Q: What does r²SCAN give for Pb<sub>4</sub>La<sub>2</sub>O<sub>7</sub> in P-1, no. 2?
A: The r2SCAN high-frequency relative permittivity is 5.16.

Task: estimate the HSE result for ordered Cd<sub>0.5</sub>Zn<sub>0.5</sub>S in Pmn2<sub>1</sub>, no. 31.
Answer: calculated minimum direct band gap 2.57 eV

Q: What does AMSET, without screening, in r²SCAN with spin-orbit coupling give for Ag<sub>2</sub>ZnGeTe<sub>4</sub> in I-4, no. 82 (temperature: 600, carriers: electrons, doping: 19)?
A: The n-type Seebeck coefficient S (10¹⁹ cm⁻³, 600 K, AMSET) is -227 uV/K.

Q: What does strained cells' levels (r²SCAN, without spin-orbit coupling) give for defect chalcopyrite ZnIn<sub>2</sub>Te<sub>4</sub> (temperature: 600, bands: hse06, carriers: holes, doping: 19)?
A: The deformation potential E<sub>def</sub> of the valence band is 2.0 eV.

Task: estimate the r²SCAN result for the AgAl<sub>3</sub>As<sub>2</sub>Te<sub>2</sub> (010) surface in Fmm2, no. 42.
Answer: γ<sub>surf</sub> 0.63 J/m^2

Q: What does r²SCAN give for Fe<sub>3</sub>NiP<sub>4</sub> in Pm, no. 6?
A: The volume is 11.6 A^3/atom.

Task: estimate the r²SCAN result for the NdHf<sub>2</sub>N<sub>3</sub> (10-11) surface in P-3m1, no. 164.
Answer: WF 2.58 eV

Q: What does strained cells' stresses (r²SCAN+rVV10) give for K<sub>2</sub>WSe<sub>4</sub> in Pnma, no. 62?
A: The longitudinal elastic constant c<sub>l</sub> (input to AMSET) is 31 GPa.

Task: estimate the G₀W₀@r²SCAN, with spin-orbit coupling where it matters, averaged at 300 K, over all directions result for Ag<sub>3</sub>SbSe<sub>4</sub> in Pmn2<sub>1</sub>, no. 31.
Answer: mean G₀W₀ electron effective mass 0.162 m₀

Task: estimate the AMSET without the carriers' screening of phonons (r²SCAN's bands fitted to HSE06's, with spin-orbit coupling) result for ordered MgSe<sub>0.5</sub>S<sub>0.5</sub> in P-4m2, no. 115.
Answer: fraction of hole scattering due to polar phonons in the pure crystal at 600 K 83 %, p-type power factor anisotropy at 600 K (AMSET, best-axis peak over worst-axis value at the same doping) 4.7, (S²σ)_max for hole doping along the highest-PF axis (AMSET, T = 600 K) 12.3 μW/(cm K²), AMSET electrical conductivity at 600 K for a hole concentration of 10¹⁹ cm⁻³ 4 S/cm and μ<sub>h</sub> (p = 10¹⁹ cm⁻³, 600 K, AMSET) 2 cm²/Vs

Q: What does HSE give for AgCuHgSiSe<sub>4</sub> in I-4, no. 82?
A: The calculated minimum direct band gap is 0.86 eV.

Q: What does r²SCAN give for V5Ge in Cmmm?
A: The principal plasma energy ratio ħω_p,mid/ħω_p,max is 0.81, the planar-surface α<sub>s</sub> is 40 %, the visible light transmittance of a film 10 nm thick is 21 %, the localized surface plasmon resonance quality factor −ε<sub>1</sub>/ε<sub>2</sub> at 633 nm is 0.00, the reflectance at 633 nm is 54 % and the ΔR between polarizations at 633 nm is 4 points.